amorphous oxide with a metal composition of In:Ga:Zn = 5:1:6, O atom (bonded to 4 Zn; 3.30 Å from the defect) at an O vacancy holding one H (charge -1; as H on metal; the missing O was bonded to 1 In, 1 Ga and 1 Zn; nearest metals Ga at 1.8 Å, Zn at 2.1 Å, In at 2.7 Å, In at 3.0 Å and Zn at 3.0 Å) by LAK on r²SCAN geometries (remark: such values missed their lab check; a learned potential made the glass; it may ionize in a larger cell; metals trap two of the electrons, and in HSE06 such forms are almost never as stable as charge +1; includes a lasting rearrangement of the glass) -> ¹⁷O quadrupole coupling constant (C_Q) 1.98 MHz
bare TiN(100) versus methylated amorphous SiO2 (a model of SiOCH), with 2.8 Si-CH3 and 1.4 OH per nm², initial uptake of bis(ethylcyclopentadienyl)ruthenium after the inhibitor trimethoxy(phenyl)silane (100 Pa; a layer with a one-molecule gap in each cell wherever it stays), 10 Pa precursor partial pressure by transition-state theory on r²SCAN+rVV10 (no better than guessing on published processes) (remark: this method missed its lab check on sticking probabilities; first steps on ideal surfaces, not a film's selectivity; one patch of a glass that a learned potential made; the limits are for a further step that takes 1 s or no time; the slab may have a lower form; this approach missed its lab check on selectivity; uptake on SiOCH may be too high; uptake on TiN(100) is rough) -> lower bound on log10 of the TiN(100):SiOCH uptake-rate ratio at 150 °C 17.0, lower bound on log10 of the TiN(100):SiOCH uptake-rate ratio at 350 °C 8.9, upper bound on log10(r_TiN(100)/r_SiOCH) at 150 °C 20.9, upper bound on log10(r_TiN(100)/r_SiOCH) at 350 °C 12.5
pristine Ru(0001), band of the bend of CH bonded to two C and Ru (mixed with the C-C stretch of CH bonded to two C and Ru; the 2nd highest in wavenumber of 7 such; one mode per cell) at the reacting site after the step aniline → NHPh* + H* (aniline dissociates at a bond to H), computational cell 1.0 nm² in area by GGA-PBEsol (remark: such values missed their lab check in r2SCAN+rVV10; the product may have lower forms) -> band position (harmonic approximation) 1318 cm^-1
α-quartz SiO2(0001) with 9.7 geminal silanols per nm², etch step (*O)Si(OH)3 + H3PO4(g) → *OH + Si(OH)3(OPO(OH)2)(g) (H3PO4 breaking the last Si-O back bond; once the site has reacted with 1 H2O), 1.44 nm² cell by r²SCAN+rVV10 (remark: this method missed its lab check on barriers; a barrierless path may exist; a higher saddle may lie on the way) -> reaction barrier measured from the adsorbed initial state 1.40 eV, transition-state energy relative to the separated reactants 0.18 eV, reverse activation barrier with respect to the adsorbed final state 1.19 eV, max(E$_{later}$ − E$_{earlier}$) over all pairs of states on the reaction pathway, desorption included 1.83 eV
anatase TiO2 with 1 Ba for Ti and 2 F for O in 16 formula units, lowest arrangement found, stress-free, space group P-4m2, the ideal anatase cell's axes a ≤ b by DFT-LDA (remark: the same calculation in r2SCAN+rVV10 missed its lab check) -> soft TO mode frequency for E ∥ a 241 cm^-1, soft-mode frequency along the b axis 241 cm^-1, soft-mode frequency ω$_{s}$ in the c direction 310 cm^-1, soft-mode fraction of the ionic dielectric tensor component ε$_{ion}$,aa 0.12, fractional soft-mode contribution to ε$_{ion}$ along b 0.12, fraction of the c-axis ionic permittivity due to the soft mode 0.47
a-InGaZnO$_{4}$, Ga atom (bonded to 4 O; 3.73 Å from the defect) at an O vacancy holding one H (charge -1; as H on metal; the missing O was bonded to 2 Ga and 1 Zn; nearest metals Ga at 1.9 Å, Zn at 2.5 Å, Ga at 2.9 Å, Ga at 3.1 Å and In at 3.6 Å) by r²SCAN (remark: not checked against measurements; a learned potential made the glass; metals trap two of the electrons, and in HSE06 such forms are almost never as stable as charge +1; includes a lasting rearrangement of the glass; without the cell's charged background, about 0.2 eV higher per unit of positive charge; with the core hole its sign may differ) -> initial-state chemical shift of the Ga 1s binding energy from its mean in the defect-free film 0.25 eV, Ga 1s binding energy shift in the initial-state approximation, relative to the same atom without the defect -0.08 eV
P21/c HfO$_{2}$, variable-cell relaxation to zero stress by GGA-PBEsol -> smallest of the three pseudocubic lattice parameters 5.098 angstrom, b$_{pc}$ (a$_{pc}$ ≤ b$_{pc}$ ≤ c$_{pc}$) 5.175 angstrom, largest of the three pseudocubic cell lengths 5.272 angstrom
O vacancy near the interface of HfO$_{2}$/SiO$_{2}$ on Si(001), 2.1 Å into the amorphous SiO2 from interface 2, the first interface of SiO2 with HfO2, at a site bonded to 2 Si by HSE (remark: one site in one model; includes a wider rearrangement of the stack; not converged with the cell's size; this method missed its lab check) -> defect effective U parameter centered on charge state +1 -0.83 eV
amorphous Ga-Zn oxide (Ga:Zn = 1:2), O atom (bonded to 2 Ga and 2 Zn; 2.96 Å from the defect) at an O vacancy holding one H (charge +1; as H on metal; the missing O was bonded to 2 Ga and 2 Zn; nearest metals Ga at 1.7 Å, Zn at 2.5 Å, Zn at 2.7 Å, Zn at 3.4 Å and Ga at 3.6 Å) by r²SCAN (remark: such values missed their lab check; a learned potential made the glass; includes a lasting rearrangement of the glass) -> ¹⁷O quadrupole coupling constant (C_Q) -2.96 MHz, asymmetry η$_{Q}$ of the quadrupole coupling tensor 0.89
free-standing (110)-cut membrane of rutile-structured TiO$_{2}$ (P42/mnm) comprising 4 cationic layers, 2×1 in-plane cell, NH takes the place of 2 of the oxygen atoms per 38 Å² of each surface by r²SCAN+rVV10 (remark: not checked against measurements) -> average bond length in cation layer 1 from the surface (averaged over both surfaces) 1.938 angstrom, average bond length in cation layer 2 from the surface (averaged over both surfaces) 1.955 angstrom
SiMe3(NHSiMe3) adsorbed on TiN(111), with a full layer of O in the places of the next N, coverage 0.68 per nm², intact by vdW-DF2 (remark: not checked against measurements; an idealized termination; a bond of the surface opens) -> ΔE$_{ads}$ (negative means binding) -1.54 eV
the reaction SiFI* → SiF* + I* on Si-terminated PtSi(011) (axes b < a < c) by harmonic transition-state theory on RPBE//rev-vdW-DF2 -> log₁₀ of the forward rate constant k$_{f}$ (s⁻¹) at 200 °C 11.6, log₁₀ of the forward rate constant k$_{f}$ (s⁻¹) at 300 °C 11.8, log₁₀ of the forward rate constant k$_{f}$ (s⁻¹) at 400 °C 11.9, lg(k$_{rev}$/s⁻¹) at 300 °C, site-normalised, unit coverages 7.7
MoSi$_{2}$ (#139), hafnium atom occupying a molybdenum lattice site (Hf$_{Mo}$) by r²SCAN -> relaxation volume V$_{rel}$ calculated with a supercell of 225 lattice sites 7.1 Å³, minimum interatomic distance between the defect atom and Si 2.63 angstrom, net atomic charge of the Hf defect atom from Bader analysis 1.19 e
calcium- and silicon-codoped wurtzite AlN, with 16.7% and 16.7% of cation sites occupied, respectively, (0001) film, -2% epitaxial strain, one Al$_{32}$Ca$_{8}$Si$_{8}$N$_{48}$ SQS supercell, single-domain state by r²SCAN+rVV10 (remark: not checked against measurements) -> 31 component of the piezoelectric stress tensor e -0.75 C/m2, 15 component of the piezoelectric stress tensor e -0.51 C/m2, e$_{31}$,f -0.96 C/m2
pair of neutral Pd and Hf atoms in vacuum, lowest state found, φ defined by V(r) = (Z_1Z_2e²/4πε_0r)φ(r) by scalar-relativistic r²SCAN (remark: not checked against measurements; lacks spin-orbit coupling, which matters here) -> screening function Φ(R = 1.1 Å) 0.00313, screening function Φ(R = 1.2 Å) 0.00209, screening function Φ(R = 1.3 Å) 0.00137, screening function Φ(R = 1.4 Å) 0.000871, screening function Φ(R = 1.5 Å) 0.000523, screening function Φ(R = 1.6 Å) 0.000284
surface reaction CH$_{3}$CH(C)CH$_{3}$* → CH$_{3}$C(C)CH$_{3}$* + H* on the Al-terminated γ-TiAl(110) surface by r²SCAN+rVV10//rev-vdW-DF2 (remark: the same calculation in rev-vdW-DF2 missed its lab check; the slab's lower magnetic state isn't used) -> E$_{a}$ from the adsorbed reactant 0.95 eV
uncovered, distorted (100) face of TaN in its cubic phase, surface Ta atom (bonded to 5 N, and to N of the adsorbate; 0.5 Å below the adsorbate-free surface's top heavy atom; one of 2 alike) beside intact adsorbed NH2, areal coverage of 0.65 per square nanometer by RPBE ΔSCF on r²SCAN+rVV10 geometries (remark: its lab check passed, but had no case like this; the thin slab distorts; the surface is metastable, as it has a lower form; the slab is probably too thin, so it may be 0.4 eV off) -> Ta 4f7/2 core-level shift with respect to the substrate line -0.28 eV
reaction Mo(CH2CHCH2)Cp(CO)2(g) + 8 HCOOH(g) → Mo(s) + 18 CO(g) + 13 H2(g) by rev-vdW-DF2 (remark: this method missed its lab check, putting depositions too far uphill) -> electronic energy of reaction 21.29 eV, thermodynamic driving force as ΔG of reaction at 200 °C, each gas at 1 bar 3.18 eV, thermodynamic driving force as ΔG of reaction at 300 °C, each gas at 1 bar 0.13 eV, thermodynamic driving force as ΔG of reaction at 400 °C, each gas at 1 bar -2.93 eV
parallel bilayer of WSi2N4 on MoSi2N4 midway between AbBcBbA BcCaCcB and AbBcBbA CaAbAaC stacking, stacking listed bottom to top, anions in uppercase, layers strained to a common in-plane lattice constant by optB86b-vdW (remark: not checked against measurements; sensitive to the choice of valence shells) -> energy relative to AbBcBbA BcCaCcB stacking 11.67 meV per unit cell, interlayer separation measured between the facing planes of atoms 3.070 angstrom
bismuth-doped TiO$_{2}$ anatase (2 Bi in place of titanium and 1 vacant oxygen site in 12 formula units), most stable configuration found, fully relaxed cell by DFT-LDA (remark: the same calculation in r2SCAN+rVV10 missed its lab check; the rutile cell is partly reconstructed; the rutile cell can't hold a distortion that may lower it; the anatase cell is partly reconstructed; these methods wrongly put other TiO2 phases below rutile) -> relative phase energy E − E(rutile) -70.7 meV per formula unit
Co(acac)2* on the Co(0001) surface, acac: acetylacetonate by detailed balance with unit sticking on r²SCAN+rVV10//rev-vdW-DF2 (remark: the same calculation in rev-vdW-DF2 missed its lab check on binding energies; its magnetic state may differ from rev-vdW-DF2's; may be bound too weakly, as this method favours another spin) -> log10(k$_{des}$/s⁻¹) at 200 °C -7.2, log10(k$_{des}$/s⁻¹) at 300 °C -2.3, log10(k$_{des}$/s⁻¹) at 400 °C 1.2
MoI$_{4}$* + H* -> MoI$_{3}$* + HI* step on the Si-terminated Mo$_{3}$Si(110) slab by harmonic transition-state theory on rev-vdW-DF2 (remark: this method missed its lab check on barriers; the barrier may be too low, as DFT didn't follow the whole path) -> base-10 logarithm of the per-site forward rate constant in s⁻¹ at 200 °C and unit coverages -1.6, base-10 logarithm of the per-site forward rate constant in s⁻¹ at 300 °C and unit coverages 1.3, base-10 logarithm of the per-site forward rate constant in s⁻¹ at 400 °C and unit coverages 3.3, lg(k$_{rev}$/s⁻¹) at 300 °C, site-normalised, unit coverages 0.8
porous organosilicate glass (SiCOH) with two methyl groups to three Si (modelled as Si27C18O45H54), reaction Si-O + H2 → Si-H + H-O of one molecule with one Si-O bond, at one 1.61 Å bond picked as typical, with the attacked Si bonded to 4 O, and the leaving O to 2 Si at an angle of 143° to the bond by r²SCAN+rVV10 (remark: the glass is a bond-switching model) -> ΔZPE of the pre-reaction complex (vs. free molecule + bare glass) 0.02 eV, ZPE of the transition state minus that of the free gas and the empty glass 0.12 eV, zero-point vibrational energy correction to the reaction energy (isolated molecule and bare glass as reactants) 0.23 eV
diamond cubic Si (Fd-3m), interstitial Ti, in its lowest form at each charge by r²SCAN -> relaxation volume of the defect with charge +2, electron chemical potential at the VBM 10.5 Å³, relaxation volume ΔV$_{rel}$ of the +2 charge state, Fermi energy at the conduction band edge 4.8 Å³, gradient of formation energy against tensile biaxial strain, (001) plane, charge +2, p-type limit (E$_{F}$ at VBM) -80 meV/%, lowest slope of formation energy vs. tensile strain among defect orientations, uniaxial stress along [110], charge +2, Fermi level at the valence band maximum -38 meV/%, max. dE_f/dε over orientations (uniaxial stress ∥ [110], tensile ε > 0, q = +2, E$_{F}$ = E$_{VBM}$) -37 meV/%